Calculations on the neutral Si self-interstitial (Si_i) in monoclinic IrPdSi4Ti2 [Pm, monoclinic] (supercell size: 32 atoms, reference: pure elements) with LAK (remark: doubtful: it includes the strain energy of another functional's geometry) yield a formation energy of 1.61 eV.
With PBEsol, we obtain for the neutral Ge self-interstitial (Ge_i) in rhombohedral Ge3N8Sn3 [R3, rhombohedral] (supercell size: 28 atoms, reference: pure elements) a formation energy of 2.80 eV.
With PET-OMat-S (machine-learned potential), we obtain for a neutral Ga-on-P antisite (site 2 of 4) in In5Ga2P7 [Cm] (28-atom cell, from the pure elements) a formation energy of 1.98 eV.
Calculations on a neutral Sn interstitial in SnGe15 [P3m1] (48-atom cell, Sn-rich) with SevenNet-l3i5 (machine-learned potential) yield a formation energy of 2.10 eV.
With r2SCAN, we obtain for a neutral Ru vacancy defect (Vac_Ru) in hexagonal B2Ru3Th [P6/mmm, hexagonal] (supercell size: 36 atoms, reference: pure elements) a formation energy of 2.38 eV.
Calculations on a neutral Al vacancy defect (Vac_Al) (site 1 of 2) in D022 Al3Ta (36-atom host supercell, Ta-rich regime) with PET-OMat-S (machine-learned potential) yield a formation energy of 1.51 eV.
Calculations on a neutral Pt-on-Al antisite (Pt_Al) in tetragonal Al8CuPtW2 [P4/mmm, tetragonal] (supercell size: 24 atoms, reference: pure elements) with PW91 (remark: doubtful: it includes the strain energy of another functional's geometry) yield a formation energy of 0.96 eV.
Calculations on a neutral Pd vacancy in Fe4CoPdNi2 [Amm2] (32-atom cell, from the pure elements) with PET-OMat-S (machine-learned potential) yield a formation energy of 1.58 eV.
Calculations on a neutral S vacancy defect (Vac_S) (site 1 of 2) in trigonal GaIn3S2Se2 [P3m1, trigonal] (supercell size: 32 atoms, reference: pure elements) with LDA (remark: doubtful: it includes the strain energy of another functional's geometry) yield a formation energy of 2.70 eV.
With LDA, we obtain for a neutral Si-on-Sn antisite (Si_Sn) in trigonal C5Si4Sn [P3m1, trigonal] (supercell size: 40 atoms, reference: pure elements) (remark: doubtful: it includes the strain energy of another functional's geometry) a formation energy of -2.66 eV.
Calculations on the neutral Sc self-interstitial (Sc_i) in rhombohedral AlMgO4Sc [R3m, rhombohedral] (+0.5% biaxial strain in the (0001) plane of the ordered structure, 28-atom supercell, referenced to the pure elements) with PET-OMat-S (machine-learned potential) yield a formation energy of 5.39 eV.
With PBEsol, we obtain for a neutral Li vacancy defect (Vac_Li) (14-fold site) in α-H2LiN (supercell size: 32 atoms, reference: pure elements) a formation energy of 3.43 eV.
Calculations on a neutral Sn vacancy defect (Vac_Sn) (site 5 of 5) in monoclinic C4GeSn5 [Cm, monoclinic] (supercell size: 30 atoms, reference: pure elements) with rVV10 yield a formation energy of 4.37 eV.
With vdW-DF-C09, we obtain for a neutral Ir vacancy defect (Vac_Ir) (site 2 of 2) in monoclinic Ir2NiPtSi4 [Pm, monoclinic] (supercell size: 32 atoms, reference: pure elements) (remark: doubtful: it includes the strain energy of another functional's geometry) a formation energy of 2.49 eV.
With PET-OMat-S (machine-learned potential), we obtain for a neutral Ta-on-Mo antisite (site 2 of 2) in TaWMo2Se8 [Pmm2] (24-atom cell, from the pure elements) (remark: doubtful: it includes the strain energy of another functional's geometry) a formation energy of -0.40 eV.
With MACE-MPA-0 (machine-learned potential), we obtain for a neutral O vacancy defect (Vac_O) in orthorhombic Ag3LiO2 [Ibam, orthorhombic] (supercell size: 24 atoms, reference: pure elements) a formation energy of 2.03 eV.